First-principles data

compound	system	functional	remark	result
(101) face of α-cristobalite (SiO$_{2}$) bearing 4.9 silicon–hydrogen bonds per square nanometer	reaction BuSH → SBu* + H* (by S-H scission, opening one of the surface's Si-O bonds; BuSH = butanethiol), simulation cell cross-section 1.63 nm²	r2SCAN+rVV10	this method missed its lab check on barriers	activation barrier (from the adsorbed state) 1.74 eV; transition-state energy (relative to the separated reactants) 1.32 eV
TiN (100), bare	reaction Ru(chd)(CO)3 → Ru(chd)(CO)2* + CO* (Ru(chd)(CO)3 = tricarbonyl(1,3-cyclohexadiene)ruthenium) at a full inhibitor layer of butanethiol (bound by BuSH → C4H9S* + ½ H2; 5.6 per nm²), simulation cell cross-section 1.78 nm²	rev-vdW-DF2//r2SCAN+rVV10	not checked against measurements; from a constrained structure, not a true saddle; its electronic state is in doubt; the reference layer relaxed to a lower form	activation barrier (from the adsorbed state) 7.17 eV
6-coordinate surface site on α-AlF$_{3}$(01$\bar{1}$2)	ligand transfer F* + AlCl(CH3)2 → Cl* + AlF(CH3)2, which hands Cl to a top Al atom (originally bonded to 6 F), 1.92 nm^2 surface supercell	r2SCAN+rVV10	this method missed its lab check on barriers; a higher saddle may lie on the way; a lower path may exist	activation barrier (from the adsorbed state) 1.28 eV; transition-state energy (relative to the separated reactants) -0.95 eV; reverse barrier (from the adsorbed products) 1.79 eV; overall barrier (largest rise from any state to a later one, desorption included) 2.87 eV
amorphous Si$_{2}$N$_{2}$O substrate exposing 1.7 NH$_{2}$, 3.4 OH and 3.4 NH sites per square nanometer	reaction O-H* + Ru(tmm)(CO)3 → O-Ru(CO)3(tmm·H)* (Ru(tmm)(CO)3 = tricarbonyl(trimethylenemethane)ruthenium), simulation cell cross-section 1.18 nm²	optB88-vdW//r2SCAN+rVV10	r2SCAN+rVV10 missed its lab check on barriers; its edge-sharing tetrahedra may be unusually reactive; one patch of a glass that a learned potential made; the slab has a lower form	activation barrier (from the adsorbed state) 0.98 eV; transition-state energy (relative to the separated reactants) 0.11 eV
a-Si$_{3}$N$_{4}$ with 4.3 NH$_{2}$/nm² and 4.3 NH/nm²	etch step (*N)3SiF + H2O(g) → (*N)2SiF(OH) + *NH (H2O breaking the Si-N back bond), Si site, starting coordination 1 F (1.61 Å) + 3 N (1.74, 1.74, 1.75 Å), rupture of the 1.74 Å bond, lateral cell area 1.16 nm²	RPBE//r2SCAN+rVV10	r2SCAN+rVV10 missed its lab check on barriers; a lower path may exist; its edge-sharing tetrahedra may be unusually reactive; one patch of a glass that a learned potential made; one site of one small amorphous model; the surface is metastable, as it has a lower form	activation barrier (from the adsorbed state) 2.30 eV; transition-state energy (relative to the separated reactants) 2.12 eV; reverse barrier 2.17 eV
hydroxylated monoclinic ZrO2(-111), with 4.5 bridging OH per nm²	reaction O-H* + O-Hf(NMe2)3* → (O)2Hf(NMe2)2* + HNMe2 (later ligand exchange; following O-H* + Hf(NMe2)4 → O-Hf(NMe2)3* + HNMe2; the grafted Hf is bonded to two O of the surface), 1.33 nm² cell	HSE06-D3(BJ)//r2SCAN+rVV10	r2SCAN+rVV10 missed its lab check on barriers; may be largely strain	activation barrier 1.27 eV; reverse barrier (from the adsorbed products) 1.10 eV
(3 NH$_{2}$ + 1 NH$_{3}$) per 4 top Al atoms on AlN(0001)	reaction Ru(dmbd)(CO)3 → Ru(dmbd)(CO)2* + CO (Ru(dmbd)(CO)3 = tricarbonyl(2,3-dimethylbutadiene)ruthenium), simulation cell cross-section 1.00 nm²	r2SCAN+rVV10	this method missed its lab check on barriers; a lower path may exist; the polar slab has an unscreened field; the saddle may be that of another motion	activation barrier (from the adsorbed state) 1.90 eV; transition-state energy (relative to the separated reactants) 1.22 eV
clean Si(111)-2×2 with adatoms	reaction BCl3(g) → BCl2* + Cl* (dissociative adsorption; BCl2 goes to the Si rest atom and Cl to the Si adatom) at an adatom and the nearest rest atom (bare Si and bare Si), slab area 1.54 nm² per cell	rev-vdW-DF2//r2SCAN+rVV10	r2SCAN+rVV10 missed its lab check on barriers	activation barrier (from the adsorbed state) 0.21 eV; transition-state energy (relative to the separated reactants) -1.19 eV; reverse barrier 0.77 eV